Simulation summary

one S atom on free-standing graphene with a four-atom hole (one C and its three neighbours)
functional: r2SCAN+rVV10
remark: not checked against measurements; roughly relaxed, and needn't be a minimum or a saddle
energy with respect to the isolated atom, constrained at the neck of the widest channel: 0.55 eV